Computed values

Calculations on Li4In2SbAs (Pmma) (2 + 2 superlattice) with DFT-PBEsol yield a mean As–neighbor distance (8 nearest neighbors) of 2.730 angstrom.
Calculations on Mn2AsP (Pmc21) (superlattice with a 1 + 1 repeat) with DFT-PBEsol yield a mean As–neighbor distance (8 nearest neighbors) of 2.469 angstrom.